Computed values

Task: estimate the r2SCAN+D4 result for the (210) surface plane of GeSe3Si (P21/c).
Answer: specific surface energy 0.17 J/m²

Task: estimate the DFT-r2SCAN result for the (111) surface plane of C10InN20Zn9 (P1).
Answer: specific surface energy 0.37 J/m²

Task: estimate the r2SCAN+rVV10 result for the (10-1) surface of GaAlSe3 (Cc).
Answer: specific surface energy 0.59 J/m²

Q: What does DFT-r2SCAN give for the (0001) surface plane of CsHfN4Re (R-3m)?
A: The specific surface energy is 0.10 J/m².

Q: What does DFT-r2SCAN give for the (100) surface plane of Ba2O6SbSm (Fm-3m)?
A: The specific surface energy is 1.12 J/m².

Q: What does DFT-r2SCAN give for the (301) surface plane of La2O7RhTa (Imma) (remark: may be polar)?
A: The specific surface energy is 1.06 J/m².

Q: What does DFT-r2SCAN give for the (101) surface plane of Al2CaMgN6Si2 (Pc) (remark: may be polar)?
A: The specific surface energy is 1.98 J/m².

Task: estimate the DFT-r2SCAN result for the (110) surface of Tb2Ge2O7 (C2/m).
Answer: specific surface energy 1.02 J/m²